DFT results

MgZn5Se6 (space group R3, no. 146) | GGA-PBEsol | formation energy: -0.7 eV/atom
Fe7Ga (space group I4/mmm, no. 139) | GGA-PBEsol | formation energy: -0.1 eV/atom
lithium nitridoferrate(II) (Li4FeN2) (space group Immm, no. 71) | r2SCAN+rVV10 | formation energy: -0.4 eV/atom
Ti2CrRuN4 (space group P-6m2, no. 187) | HSE06 | formation energy: -0.5 eV/atom
Ta7Nb (space group C2/m, no. 12) | PET-OMat-S (machine-learned potential) | formation energy: 0.0 eV/atom
NaCaLuF6 (space group P3, no. 143) | r²SCAN | formation energy: -4.1 eV/atom
Na3CrH6 (space group C2/m, no. 12) | PET-OMat-S (machine-learned potential) | formation energy: -0.2 eV/atom
Ag2Zn5Al (space group I4/mmm), started as I4mm | RPA@r2SCAN | formation energy: 0.0 eV/atom